{"compound": "tetragonal Ra2PuS6", "space_group": "No. 137", "method": "r2SCAN+rVV10", "mean electron effective mass [electron masses]": 44.00}